Relaxed structures from a DFT study of Fe on Al's site at the Sb core of the 30° Shockley partial in AlSb (F-43m)

They can include metastable forms and reference structures, such as a clean host or a free molecule. Learned potentials proposed many of the starting structures, and made any amorphous part.

The defect in the dipole's cell (Al287FeSb288, charge -1, net moment 4 μB), relaxed in r2SCAN:
576
Lattice="23.3494 -21.4254 1.0394 22.1577 21.4254 -0.9375 0 0 17.4789" pbc="T T T"
Sb 13.611 10.246 -0.406
Al 16.152 11.129 -0.267
Al 31.293 11.143 -0.326
Sb 18.722 6.673 -0.219
Sb 26.307 6.668 -0.179
Al 21.25 7.557 -0.18
Al 28.822 7.555 -0.237
Sb 21.227 10.233 -0.192
Sb 28.789 10.226 -0.239
Al 23.752 11.121 -0.185
Sb 16.183 13.812 -0.236
Al 18.723 14.697 -0.156
Al 26.274 14.69 -0.175
Al 26.38 3.996 -0.12
Sb 23.755 13.797 -0.144
Sb 18.792 17.374 -0.062
Sb 26.302 17.364 -0.089
Al 16.515 0.422 0.043
Al 23.995 0.432 0.037
Al 21.331 18.282 -0.034
Sb 14.069 -0.521 0.081
Al 14.151 -3.161 0.328
Al 29.269 -3.116 0.251
Sb 31.912 -7.559 0.419
Sb 34.465 -3.908 0.415
Al 11.683 -6.853 0.507
Al 34.445 -6.612 0.521
Sb 11.714 -4.229 0.524
Sb 9.136 -7.63 0.649
Al 6.649 -3.146 0.782
Al 37.026 -3.064 0.91
Sb 6.688 -0.458 0.957
Al 4.246 0.484 1.055
Sb 44.9 -0.462 1.169
Al 42.401 0.447 1.234
Sb 4.609 3.142 1.321
Sb 37.194 -0.404 1.368
Al 7.184 4.005 1.388
Sb 7.24 6.688 1.492
Al 37.578 4.081 1.617
Sb 37.619 6.743 1.658
Al 9.794 7.542 1.688
Sb 12.434 3.046 1.796
Sb 35.071 3.26 1.81
Al 32.585 7.621 1.807
Sb 32.567 10.28 1.835
Al 12.344 11.17 1.754
Al 14.955 3.986 1.93
Sb 14.905 6.671 1.856
Sb 30.093 6.679 1.939
Sb 17.427 10.241 1.931
Sb 10.418 -0.673 2.021
Al 30.156 4.003 2.004
Sb 22.522 6.668 2.013
Al 17.44 7.56 1.952
Al 25.043 7.554 2.006
Sb 25.011 10.228 1.996
Al 19.96 11.126 1.99
Al 27.529 11.114 1.954
Sb 19.978 13.804 2.031
Sb 27.521 13.784 1.992
Sb 32.741 -0.451 2.118
Sb 20.066 3.11 2.057
Sb 27.651 3.108 2.067
Al 22.588 3.994 2.076
Al 22.506 14.697 2.051
Sb 22.561 17.373 2.146
Al 25.085 18.282 2.122
Sb 25.301 -0.459 2.216
Al 12.826 0.407 2.224
Al 20.228 0.441 2.24
Al 27.811 0.435 2.179
Sb 17.725 -0.454 2.281
Sb 20.401 -18.298 2.397
Al 22.921 -17.391 2.359
Sb 22.993 -14.715 2.442
Al 22.99 -6.688 2.448
Sb 22.928 -4.015 2.374
Al 17.875 -3.124 2.408
Al 25.449 -3.129 2.379
Al 17.972 -13.804 2.507
Al 25.522 -13.825 2.451
Sb 17.977 -11.134 2.535
Sb 25.547 -11.147 2.482
Al 28.081 -10.261 2.527
Al 20.493 -10.247 2.485
Sb 20.47 -7.575 2.466
Sb 28.073 -7.583 2.498
Sb 15.383 -4.049 2.516
Sb 30.565 -4.01 2.478
Al 33.091 -3.075 2.53
Al 15.424 -6.714 2.56
Al 30.605 -6.687 2.578
Al 10.402 -3.275 2.636
Al 35.056 0.72 2.619
Sb 33.166 -11.182 2.683
Al 12.935 -10.285 2.679
Sb 12.92 -7.625 2.715
Sb 35.716 -7.556 2.738
Al 7.874 -6.755 2.848
Sb 7.888 -4.094 2.916
Al 38.266 -6.701 2.978
Al 8.165 0.447 3.024
Sb 38.325 -4.021 3.07
Al 40.888 -3.143 3.171
Sb 3.075 -0.461 3.247
Al 0.585 0.457 3.307
Sb 41.151 -0.473 3.4
Al 38.655 0.401 3.504
Sb 8.499 3.08 3.563
Sb 38.801 3.103 3.752
Al 11.085 3.897 3.916
Sb 11.075 6.607 3.904
Al 36.366 7.612 3.864
Al 33.867 4.18 4.006
Sb 33.828 6.819 3.998
Al 13.608 7.546 4.017
Sb 13.611 10.245 3.965
Al 31.309 11.141 4.041
Al 28.831 7.568 4.129
Sb 28.797 10.239 4.129
Al 16.15 11.133 4.105
Sb 16.173 13.819 4.138
Sb 16.249 3.105 4.163
Sb 31.424 3.108 4.176
Al 18.782 3.994 4.225
Al 26.382 3.997 4.246
Sb 18.72 6.671 4.153
Sb 26.317 6.671 4.187
Al 21.249 7.557 4.191
Sb 21.229 10.234 4.177
Al 23.754 11.124 4.185
Sb 23.767 13.802 4.224
Al 18.714 14.698 4.219
Al 26.289 14.697 4.193
Al 31.52 0.412 4.328
Sb 23.871 3.107 4.269
Sb 18.772 17.375 4.32
Sb 26.343 17.376 4.277
Al 21.309 18.28 4.343
Sb 21.536 -0.455 4.412
Sb 29.02 -0.459 4.409
Al 16.405 0.439 4.437
Al 24.038 0.437 4.393
Sb 24.164 -18.29 4.539
Al 19.145 -17.399 4.598
Al 26.703 -17.387 4.552
Sb 26.782 -14.71 4.64
Al 21.732 -13.823 4.635
Sb 24.258 -7.58 4.642
Sb 19.153 -4.021 4.587
Sb 26.73 -4.023 4.586
Al 21.66 -3.126 4.552
Al 29.255 -3.121 4.627
Sb 13.879 -0.475 4.554
Sb 19.213 -14.719 4.675
Al 29.324 -13.827 4.705
Sb 21.75 -11.146 4.667
Sb 29.36 -11.142 4.726
Al 16.722 -10.258 4.735
Al 24.275 -10.256 4.663
Sb 16.701 -7.593 4.728
Al 19.21 -6.691 4.655
Al 26.787 -6.697 4.668
Al 14.102 -3.141 4.681
Sb 14.214 -11.159 4.832
Al 31.902 -10.253 4.843
Sb 31.917 -7.557 4.787
Sb 34.484 -3.906 4.779
Al 11.63 -6.694 4.886
Al 34.451 -6.612 4.887
Sb 11.593 -4.002 4.906
Sb 9.132 -7.618 5.018
Al 6.712 -3.156 5.145
Al 35.115 0.72 5.234
Al 37.067 -3.098 5.259
Sb 6.968 -0.473 5.261
Al 4.444 0.453 5.385
Sb 44.818 -0.462 5.568
Al 42.322 0.449 5.642
Sb 37.43 -0.472 5.716
Sb 4.639 3.128 5.68
Al 7.2 4.001 5.743
Sb 7.249 6.685 5.85
Al 37.605 4.084 5.957
Sb 37.628 6.745 6.028
Sb 35.115 3.236 6.134
Al 9.8 7.543 6.053
Al 12.344 11.173 6.124
Sb 12.397 3.043 6.203
Sb 14.896 6.659 6.233
Al 32.579 7.631 6.21
Sb 32.566 10.288 6.219
Al 14.944 3.972 6.319
Al 30.146 4.009 6.341
Sb 30.087 6.685 6.309
Al 17.435 7.554 6.323
Sb 17.425 10.235 6.298
Al 27.53 11.111 6.325
Sb 20.08 3.113 6.428
Sb 27.642 3.109 6.437
Al 22.599 3.997 6.445
Sb 22.527 6.671 6.381
Al 25.047 7.555 6.372
Sb 25.012 10.228 6.365
Al 19.96 11.122 6.359
Sb 19.982 13.8 6.397
Sb 27.518 13.781 6.367
Al 22.51 14.696 6.416
Sb 32.96 -0.39 6.471
Sb 22.57 17.373 6.504
Al 25.095 18.286 6.478
Sb 17.763 -0.457 6.587
Sb 25.273 -0.462 6.607
Al 20.26 0.443 6.572
Al 27.77 0.436 6.58
Al 22.908 -17.39 6.733
Sb 20.383 -18.296 6.771
Sb 22.986 -14.713 6.813
Al 25.515 -13.815 6.823
Sb 20.47 -7.576 6.844
Al 22.989 -6.69 6.823
Sb 15.382 -4.039 6.849
Sb 22.927 -4.018 6.752
Sb 30.589 -3.986 6.841
Al 17.881 -3.128 6.759
Al 25.445 -3.131 6.753
Al 12.673 0.423 6.796
Al 17.979 -13.803 6.876
Sb 17.98 -11.135 6.913
Sb 25.548 -11.138 6.851
Al 28.082 -10.251 6.899
Al 20.496 -10.248 6.859
Sb 28.082 -7.571 6.867
Al 15.429 -6.71 6.911
Al 30.617 -6.669 6.944
Al 33.122 -3.04 6.887
Al 12.937 -10.289 7.017
Sb 12.927 -7.63 7.014
Sb 33.168 -11.182 7.05
Sb 35.712 -7.554 7.11
Al 7.872 -6.764 7.227
Al 10.381 -3.277 7.207
Sb 7.868 -4.104 7.322
Al 38.259 -6.696 7.36
Sb 38.306 -4.014 7.468
Sb 3.125 -0.454 7.54
Al 40.867 -3.133 7.554
Al 0.628 0.458 7.622
Al 8.008 0.482 7.57
Sb 10.378 -0.66 7.822
Sb 41.056 -0.456 7.824
Al 38.551 0.476 7.965
Sb 8.465 3.114 7.954
Sb 38.785 3.15 8.137
Al 36.362 7.62 8.231
Al 11.065 3.92 8.319
Al 33.866 4.059 8.349
Sb 11.065 6.624 8.279
Sb 13.611 10.249 8.334
Sb 33.853 6.731 8.357
Al 13.604 7.553 8.392
Al 31.295 11.144 8.414
Sb 16.275 3.112 8.536
Sb 31.39 3.136 8.534
Sb 18.729 6.682 8.523
Al 28.824 7.556 8.503
Sb 21.23 10.237 8.548
Sb 28.791 10.228 8.501
Al 16.154 11.13 8.473
Sb 16.184 13.813 8.503
Al 31.606 0.473 8.615
Sb 23.87 3.106 8.644
Al 18.797 4.008 8.594
Al 26.383 3.997 8.619
Sb 26.309 6.67 8.56
Al 21.257 7.562 8.56
Al 23.755 11.124 8.555
Sb 23.758 13.799 8.596
Al 18.723 14.698 8.583
Al 26.277 14.691 8.565
Sb 26.304 17.366 8.65
Sb 29.098 -0.449 8.744
Sb 18.792 17.375 8.678
Al 21.332 18.282 8.707
Sb 21.495 -0.453 8.793
Al 24.002 0.434 8.775
Al 16.576 0.453 8.781
Sb 24.174 -18.29 8.899
Al 26.713 -17.389 8.908
Al 21.646 -3.124 8.922
Sb 14.12 -0.484 8.869
Al 19.145 -17.394 8.978
Sb 19.213 -14.716 9.049
Sb 26.785 -14.711 9
Al 21.732 -13.821 9.008
Sb 21.755 -11.144 9.038
Al 24.279 -10.253 9.035
Sb 24.266 -7.577 9.012
Al 19.196 -6.687 9.026
Al 26.794 -6.69 9.038
Sb 19.135 -4.015 8.959
Sb 26.742 -4.014 8.955
Al 14.149 -3.164 9.049
Al 29.27 -3.116 8.991
Al 29.328 -13.835 9.069
Sb 29.36 -11.148 9.092
Al 16.709 -10.252 9.105
Sb 16.681 -7.58 9.1
Sb 14.191 -11.136 9.204
Al 31.899 -10.251 9.207
Sb 31.911 -7.555 9.155
Al 11.69 -6.86 9.249
Sb 34.465 -3.907 9.153
Al 34.445 -6.611 9.259
Sb 11.716 -4.231 9.264
Sb 9.139 -7.628 9.389
Al 6.652 -3.147 9.523
Al 37.026 -3.064 9.649
Sb 6.708 -0.455 9.69
Al 4.258 0.484 9.792
Sb 44.9 -0.462 9.911
Al 42.401 0.447 9.975
Sb 37.194 -0.404 10.107
Sb 4.61 3.144 10.059
Al 7.181 4.011 10.136
Sb 7.238 6.693 10.23
Al 37.578 4.081 10.357
Sb 37.62 6.743 10.398
Al 9.789 7.562 10.425
Sb 35.071 3.26 10.55
Al 32.586 7.624 10.547
Al 12.345 11.175 10.494
Sb 12.438 3.07 10.558
Sb 14.91 6.681 10.6
Sb 32.569 10.284 10.576
Al 14.965 4 10.686
Al 30.157 4.005 10.744
Sb 30.094 6.681 10.679
Al 17.445 7.567 10.695
Al 25.046 7.558 10.746
Sb 17.43 10.246 10.671
Sb 25.014 10.231 10.736
Al 19.963 11.129 10.731
Al 27.532 11.118 10.694
Sb 27.526 13.789 10.732
Sb 10.459 -0.661 10.75
Sb 20.075 3.115 10.803
Sb 27.652 3.109 10.808
Al 22.595 3.998 10.817
Sb 22.526 6.672 10.754
Sb 19.98 13.807 10.771
Al 22.508 14.699 10.791
Sb 32.741 -0.451 10.858
Al 27.812 0.436 10.919
Sb 22.564 17.375 10.885
Al 25.089 18.283 10.863
Sb 25.302 -0.458 10.958
Sb 17.742 -0.448 11.024
Al 12.858 0.443 11.013
Al 20.242 0.445 10.976
Sb 20.401 -18.298 11.137
Al 22.921 -17.391 11.099
Sb 22.929 -4.014 11.115
Al 17.876 -3.119 11.143
Al 25.45 -3.128 11.119
Sb 22.993 -14.715 11.182
Al 17.973 -13.804 11.247
Al 25.522 -13.824 11.192
Sb 25.548 -11.146 11.222
Al 20.494 -10.247 11.225
Sb 20.471 -7.575 11.207
Sb 28.073 -7.582 11.238
Al 22.991 -6.687 11.188
Sb 30.565 -4.009 11.218
Sb 17.978 -11.134 11.276
Al 28.081 -10.26 11.268
Al 15.421 -6.696 11.296
Al 30.606 -6.687 11.318
Sb 15.376 -4.024 11.254
Al 33.091 -3.075 11.27
Sb 33.164 -11.168 11.418
Al 12.936 -10.279 11.421
Al 10.413 -3.272 11.383
Al 35.055 0.721 11.358
Sb 12.922 -7.617 11.463
Sb 35.717 -7.552 11.476
Al 7.879 -6.75 11.589
Al 38.266 -6.699 11.718
Sb 7.895 -4.087 11.656
Sb 38.326 -4.02 11.809
Al 8.181 0.46 11.759
Al 40.889 -3.143 11.91
Sb 3.085 -0.46 11.985
Al 0.593 0.457 12.044
Sb 41.151 -0.473 12.14
Al 38.654 0.401 12.244
Sb 8.508 3.093 12.299
Sb 38.802 3.103 12.491
Sb 11.069 6.64 12.631
Al 36.366 7.615 12.603
Al 11.087 3.942 12.676
Al 33.867 4.181 12.746
Sb 33.828 6.82 12.738
Sb 13.613 10.253 12.704
Al 13.609 7.556 12.761
Al 16.152 11.138 12.845
Al 31.311 11.149 12.781
Sb 16.253 3.11 12.91
Sb 31.425 3.108 12.915
Sb 18.723 6.676 12.894
Sb 26.318 6.673 12.928
Al 21.252 7.56 12.932
Al 28.832 7.571 12.869
Sb 21.231 10.237 12.917
Sb 28.799 10.243 12.869
Al 23.756 11.127 12.925
Sb 16.175 13.822 12.878
Al 26.292 14.7 12.934
Sb 23.872 3.109 13.012
Al 18.781 3.999 12.968
Al 26.383 3.998 12.986
Sb 23.769 13.804 12.964
Al 18.715 14.7 12.959
Sb 26.349 17.379 13.016
Sb 29.02 -0.459 13.149
Al 24.036 0.438 13.134
Al 31.519 0.412 13.068
Sb 18.774 17.377 13.06
Al 21.311 18.281 13.082
Sb 21.534 -0.453 13.156
Al 16.394 0.437 13.167
Sb 24.166 -18.29 13.278
Al 19.146 -17.399 13.338
Al 26.705 -17.387 13.293
Sb 19.148 -4.017 13.327
Sb 26.73 -4.023 13.327
Al 21.656 -3.124 13.29
Sb 13.877 -0.42 13.341
Sb 19.214 -14.719 13.415
Sb 26.783 -14.71 13.38
Al 21.732 -13.822 13.375
Al 29.325 -13.827 13.448
Sb 21.751 -11.145 13.407
Al 24.275 -10.255 13.403
Sb 24.259 -7.58 13.382
Al 19.207 -6.687 13.393
Al 26.787 -6.697 13.409
Al 14.102 -3.083 13.421
Al 29.255 -3.122 13.368
Sb 29.361 -11.142 13.466
Al 16.72 -10.25 13.472
Sb 16.697 -7.583 13.463
Sb 31.917 -7.555 13.527
Sb 34.484 -3.905 13.519
Sb 14.214 -11.156 13.572
Al 31.902 -10.251 13.584
Al 11.63 -6.666 13.629
Al 34.452 -6.611 13.627
Sb 11.599 -3.971 13.662
Sb 9.137 -7.609 13.759
Al 6.719 -3.151 13.889
Al 37.067 -3.098 13.998
Sb 6.988 -0.471 13.999
Al 35.115 0.72 13.974
Al 4.46 0.452 14.123
Sb 44.821 -0.461 14.304
Al 42.324 0.45 14.38
Sb 4.642 3.127 14.419
Sb 37.43 -0.471 14.456
Al 7.204 3.994 14.488
Sb 7.253 6.681 14.589
Al 37.605 4.084 14.696
Sb 37.628 6.745 14.767
Al 9.801 7.547 14.795
Sb 12.374 3.025 14.888
Sb 35.115 3.236 14.874
Al 32.579 7.633 14.949
Al 12.344 11.174 14.865
Al 14.899 3.964 15.048
Sb 14.897 6.657 14.97
Sb 30.087 6.685 15.048
Sb 17.426 10.237 15.038
Sb 32.566 10.29 14.958
Al 30.146 4.01 15.081
Sb 22.526 6.67 15.122
Al 17.431 7.555 15.063
Al 25.046 7.555 15.112
Sb 25.012 10.228 15.105
Al 19.96 11.123 15.099
Al 27.531 11.114 15.065
Sb 19.983 13.801 15.136
Sb 27.52 13.784 15.107
Sb 32.96 -0.391 15.211
Sb 20.075 3.112 15.169
Sb 27.642 3.109 15.178
Al 22.594 3.996 15.186
Al 22.511 14.697 15.156
Sb 22.571 17.374 15.243
Al 25.097 18.287 15.217
Sb 17.749 -0.453 15.33
Sb 25.27 -0.462 15.348
Al 20.245 0.441 15.314
Al 27.768 0.436 15.32
Sb 20.384 -18.296 15.511
Al 22.909 -17.39 15.473
Sb 22.923 -4.016 15.491
Al 17.868 -3.121 15.498
Al 25.443 -3.131 15.492
Fe 12.624 0.456 15.539
Sb 22.988 -14.713 15.553
Al 17.979 -13.801 15.614
Al 25.516 -13.816 15.563
Sb 17.979 -11.132 15.649
Sb 25.549 -11.139 15.591
Al 28.084 -10.252 15.64
Al 20.494 -10.246 15.597
Sb 20.468 -7.574 15.583
Sb 28.083 -7.572 15.607
Al 15.425 -6.697 15.646
Al 22.987 -6.689 15.562
Sb 15.37 -4.03 15.586
Sb 30.59 -3.987 15.582
Al 33.122 -3.04 15.627
Al 30.618 -6.671 15.686
Sb 33.167 -11.179 15.792
Al 12.935 -10.282 15.754
Sb 12.924 -7.623 15.752
Sb 35.712 -7.552 15.85
Al 7.873 -6.754 15.968
Al 10.38 -3.217 15.966
Al 38.259 -6.696 16.1
Sb 7.878 -4.096 16.064
Sb 38.307 -4.014 16.207
Al 40.867 -3.133 16.294
Sb 3.128 -0.453 16.274
Al 8.031 0.45 16.33
Al 0.63 0.458 16.358
Sb 10.428 -0.607 16.576
Sb 41.057 -0.456 16.562
Al 38.552 0.476 16.704
Sb 8.463 3.097 16.693
Sb 38.785 3.15 16.876
Al 11.07 3.901 17.013
Sb 11.065 6.612 17.017
Al 36.362 7.62 16.969
Al 33.866 4.059 17.088
Sb 33.852 6.73 17.095
Al 13.601 7.548 17.125
Sb 16.251 3.09 17.259
Sb 31.39 3.136 17.273
Al 18.771 3.996 17.329
Al 31.606 0.473 17.354
Sb 23.867 3.104 17.383
Sb 21.486 -0.453 17.534
Sb 29.098 -0.45 17.483
Sb 24.176 -18.29 17.638
Al 26.715 -17.391 17.647
Al 19.145 -17.393 17.717
Sb 26.787 -14.713 17.739
Al 21.732 -13.821 17.747
Sb 19.129 -4.013 17.696
Sb 26.741 -4.015 17.693
Al 21.641 -3.124 17.661
Sb 19.213 -14.715 17.787
Al 29.332 -13.838 17.808
Sb 29.362 -11.151 17.833
Sb 21.755 -11.144 17.777
Al 16.707 -10.25 17.842
Al 24.279 -10.253 17.774
Sb 16.679 -7.58 17.833
Sb 24.265 -7.577 17.751
Al 19.193 -6.685 17.765
Al 26.794 -6.69 17.777
Sb 14.191 -11.136 17.94
Al 31.901 -10.256 17.952
